## ordered HgSe₀.₅S₀.₅ (space group P3m1)
r2SCAN+rVV10 results
nearest neighbours (Hg–S): 2.55 Å
nearest neighbours (Hg–Se): 2.64 Å

## Nd2Te5 (space group Cmcm)
r2SCAN+rVV10 results
nearest neighbours (Te–Te): 3.12 Å
nearest neighbours (Nd–Te): 3.24 Å

## NaV3(PO4)3 (space group Ima2)
DFT (r2SCAN) results
nearest neighbours (P–O): 1.51 Å
nearest neighbours (V–O): 2.00 Å
nearest neighbours (Na–O): 2.55 Å

## Ti2V2O7 (space group C2/m)
r2SCAN+U results
nearest neighbours (Ti–O): 1.77 Å
nearest neighbours (V–O): 1.98 Å

## double perovskite IrLa₂NaO₆
DFT (r2SCAN) results
nearest neighbours (Ir–O): 1.93 Å
nearest neighbours (Na–O): 2.24 Å
nearest neighbours (La–O): 2.38 Å

## apatite-type strontium vanadate fluoride
DFT (r2SCAN) results
nearest neighbours (V–O): 1.70 Å
nearest neighbours (Sr–F): 2.45 Å
nearest neighbours (Sr–O): 2.51 Å

## tetragonal lanthanum oxide fluoride
DFT (r2SCAN) results
nearest neighbours (La–O): 2.39 Å
nearest neighbours (La–F): 2.63 Å

## CGaHf₂ (space group P6₃/mmc)
DFT (r2SCAN) results
nearest neighbours (Hf–C): 2.27 Å
nearest neighbours (Hf–Ga): 2.93 Å

## Br₂CdO₂Pb₂ (space group C2/m)
r2SCAN+rVV10 results
nearest neighbours (Cd–O): 2.15 Å
nearest neighbours (Pb–O): 2.30 Å
nearest neighbours (Cd–Br): 2.87 Å

## tantalum(IV) oxide (TaO₂) (space group P2₁/c)
DFT (r2SCAN) results
nearest neighbours (Ta–O): 1.95 Å

## HISZr (space group R3m)
r2SCAN+rVV10 results
nearest neighbours (Zr–H): 2.11 Å
nearest neighbours (Zr–S): 2.60 Å
nearest neighbours (H–I): 2.89 Å

## Ag₂BGaS₄ (space group I4̄)
DFT (r2SCAN) results
nearest neighbours (B–S): 1.94 Å
nearest neighbours (Ga–S): 2.29 Å
nearest neighbours (Ag–S): 2.52 Å

## Cu₂HfSeTe₂ (space group C2/m)
DFT (r2SCAN) results
nearest neighbours (Cu–Se): 2.42 Å
nearest neighbours (Cu–Te): 2.57 Å
nearest neighbours (Hf–Se): 2.64 Å

## Bi₂GeS₄ (space group Pnma)
r2SCAN+rVV10 results
nearest neighbours (Ge–S): 2.38 Å
nearest neighbours (Bi–S): 2.66 Å

## AlCTi₂ (space group R3̄m)
DFT (r2SCAN) results
nearest neighbours (Ti–C): 2.10 Å
nearest neighbours (Ti–Al): 2.90 Å

## As₂Fr₂GaLi (space group Ibam)
r2SCAN+rVV10 results
nearest neighbours (Ga–As): 2.54 Å
nearest neighbours (Li–As): 2.76 Å
nearest neighbours (Fr–As): 3.58 Å

## delafossite copper aluminum dioxide (space group R3̄m)
DFT (r2SCAN) results
nearest neighbours (Cu–O): 1.86 Å
nearest neighbours (Al–O): 1.90 Å

## InAl3As4 (space group P-43m)
DFT (r2SCAN) results
nearest neighbours (Al–As): 2.47 Å
nearest neighbours (In–As): 2.61 Å

## 6H-BaFeO₃ (space group P6₃/mmc)
DFT (r2SCAN) results
nearest neighbours (Fe–O): 1.86 Å
nearest neighbours (Ba–O): 2.81 Å

## beta-NaFeO2-type zinc germanium dinitride
DFT (r2SCAN) results
nearest neighbours (Ge–N): 1.85 Å
nearest neighbours (Zn–N): 2.03 Å

## Mg₄Pd₂Sc₅ (space group Pbam)
DFT (r2SCAN) results
nearest neighbours (Sc–Pd): 2.68 Å
nearest neighbours (Mg–Pd): 2.90 Å
nearest neighbours (Sc–Mg): 3.10 Å

## BaPtF6 (space group R-3m)
DFT (r2SCAN) results
nearest neighbours (Pt–F): 1.94 Å
nearest neighbours (Ba–F): 2.81 Å

## RbPaH2Cl8 (space group P-1)
r2SCAN+rVV10 results
nearest neighbours (H–Cl): 1.30 Å
nearest neighbours (Pa–Cl): 2.53 Å
nearest neighbours (Rb–Cl): 3.43 Å

## ordered ScTe₀.₅S₀.₅ (space group R3m)
DFT (r2SCAN) results
nearest neighbours (Sc–S): 2.56 Å
nearest neighbours (Sc–Te): 2.95 Å

## AlCu₂Li (space group P4/mmm)
DFT (r2SCAN) results
nearest neighbours (Cu–Al): 2.53 Å
nearest neighbours (Li–Cu): 2.53 Å

## B₃V₂ (space group Cmcm)
DFT (r2SCAN) results
nearest neighbours (B–B): 1.72 Å
nearest neighbours (V–B): 2.20 Å

## Ba2WO5 (space group Pnma)
DFT (r2SCAN) results
nearest neighbours (W–O): 1.83 Å
nearest neighbours (Ba–O): 2.62 Å

## zinc-blende aluminum monophosphide (space group F4̄3m)
DFT (r2SCAN) results
nearest neighbours (Al–P): 2.37 Å

## ClCrTe (space group P3m1)
r2SCAN+rVV10 results
nearest neighbours (Cr–Cl): 2.53 Å
nearest neighbours (Cr–Te): 2.66 Å

## O₇TaY₃ (space group C222₁)
DFT (r2SCAN) results
nearest neighbours (Ta–O): 1.93 Å
nearest neighbours (Y–O): 2.20 Å

## D019 Fe₃Ge (space group P6₃/mmc)
DFT (r2SCAN) results
nearest neighbours (Fe–Fe): 2.50 Å
nearest neighbours (Fe–Ge): 2.59 Å

## MnNi₂Se₃ (space group P2₁/m)
r2SCAN+rVV10 results
nearest neighbours (Ni–Se): 2.34 Å
nearest neighbours (Mn–Se): 2.46 Å